With rev-vdW-DF2, we obtain for Sn8SSe7 (Pm) a computed band gap E_g of 0.66 eV.
Calculations on high quartz (silica) (-2.25% [0001] uniaxial strain) with PBE yield a strain-induced change in total energy of 2.152 meV/atom and a uniaxial stress (tension positive) of -2.135 GPa.
Calculations on NbFeSe4 (P2/m) with rev-vdW-DF2 yield a lattice parameter a of 5.730 angstrom, a b-axis length of 3.427 angstrom, a c-axis lattice parameter of 6.209 angstrom, a crystallographic density D_x of 6.330 g/cm3, an average nearest-neighbor distance of 2.460 angstrom and an angle β between the conventional lattice vectors a and c of 90.94 deg.
With r2SCAN, we obtain for MoNb5C3N3 (P3m1) ((0001) plane strained biaxially by +1.5%) an out-of-plane strain ε_⊥ for the (0001) orientation of -0.820 %.
Calculations on AlCuTa (Amm2) with r2SCAN yield a D(E) averaged from about 0.4 eV below to about 0.4 eV above E_F of 0.522 states/eV per atom.
With PBEsol, we obtain for Ni2PtCo9 (P4/mmm) ((001) plane strained biaxially by +3%) (remark: doubtful) a strain-induced change in total energy of 15.11 meV/atom.
With PBE, we obtain for Ti2PbBaO6 (P4/mmm) ((110) plane strained biaxially by +2%) an out-of-plane strain ε_⊥ for the (110) orientation of -1.233 %.
With PBEsol, we obtain for BiNbLi2O6 (R3) ((0001) plane strained biaxially by -1%) a lattice parameter a of 5.292 angstrom, a c-axis lattice parameter of 14.35 angstrom, a crystallographic density D_x of 5.895 g/cm3, an average nearest-neighbor distance of 2.007 angstrom, a minimum distance from Nb to its nearest neighbors of 1.896 angstrom and a maximum distance from Nb to its first-shell neighbors of 2.122 angstrom.
With PBEsol, we obtain for GaAlN2 (P3m1) (+3% biaxial strain in the (0001) plane) a lattice parameter a of 3.242 angstrom, a c-axis lattice parameter of 15.03 angstrom, a crystallographic density D_x of 4.542 g/cm3, an average nearest-neighbor distance of 1.932 angstrom, a minimum distance from N to its nearest neighbors of 1.901 angstrom and a maximum distance from N to its first-shell neighbors of 1.971 angstrom.
Calculations on Rb2MoCl6 (Fm-3m) with PBEsol yield a cell volume per atom of 26.9 A^3/atom.
With WC, we obtain for SrTiO3 (strontium titanate) (Amm2) (remark: doubtful: it includes the strain energy of another functional's geometry) an energy difference ΔE with respect to the R3m phase of -1.12 meV/atom.
Calculations on SnPbO2 (P4mm) (+1% [110] uniaxial strain) with rev-vdW-DF2 (remark: doubtful) yield a direction-averaged hole mass m_h (harmonic mean) of 1.838 m₀.
With AM05, we obtain for Ni3Pt5Ge2Si6 (Pm) (remark: doubtful: it includes the strain energy of another functional's geometry) a formation energy of -0.61 eV/atom.
Calculations on Ge2SnTiO6 (P4/mmm) with MACE-MPA-0 (machine-learned potential) yield a formation energy of -1.60 eV/atom.
Calculations on In2ScAlO6 (P-6m2) with SevenNet-0 (machine-learned potential) yield a cell volume per atom of 12.3 A^3/atom.
With PET-OMat-S (machine-learned potential), we obtain for Ca2SbTaO6 (I4/m) (remark: without LO-TO splitting) a highest Γ-point phonon frequency of 763 cm-1.
Calculations on cubic vanadium carbide ((001) plane strained biaxially by +1.6%) with PET-MAD-S 1.6 (machine-learned potential) yield a frequency of the lowest Γ-point optical mode (negative values denote imaginary frequencies) of 454.0 cm-1.
With PBEsol, we obtain for CoAl (cobalt aluminide) (P63/mmc) a net magnetic moment μ of 0.34 Bohr magnetons per atom.
Calculations on LiNa4H5 (I4/mmm) with PET-MAD-S 1.6 (machine-learned potential) yield a polycrystalline shear modulus in the Voigt-Reuss-Hill approximation of 23.06 GPa, an isotropic Young's modulus in the Voigt–Reuss–Hill (VRH) scheme of 51.18 GPa, an elastic constant C11 of 53.58 GPa, an elastic constant C12 of 3.72 GPa, an elastic constant C13 of 8.09 GPa and an elastic constant C33 of 49.70 GPa.
With MACE-MPA-0 (machine-learned potential), we obtain for WNbCN (P3m1) ((0001) plane strained biaxially by +1.5%) a strain-induced change in total energy of 6.966 meV/atom and a mean in-plane stress σ_∥ (positive = tensile) of 6.661 GPa.
With PBEsol, we obtain for HfTiCN (P4/mmm) ((001) plane strained biaxially by +1%) a lattice parameter a of 3.138 angstrom, a c-axis lattice parameter of 4.438 angstrom, a crystallographic density D_x of 9.592 g/cm3, an average nearest-neighbor distance of 2.219 angstrom, a minimum distance from C to its nearest neighbors of 2.219 angstrom and a maximum distance from C to its first-shell neighbors of 2.219 angstrom.
Calculations on Al2GaB2As5 (Imm2) (-1% [100] uniaxial strain) with PBEsol yield a strain-induced change in total energy of 0.895 meV/atom and a uniaxial stress (tension positive) of -1.537 GPa.
With revPBE, we obtain for a sheet of SnSb2Te4 an E_vac − E_CBM of 4.08 eV.
With MACE-MPA-0 (machine-learned potential), we obtain for AlGa2P3 (P3m1) ((11-20) plane strained biaxially by -1%) a cell volume per atom of 20.6 A^3/atom.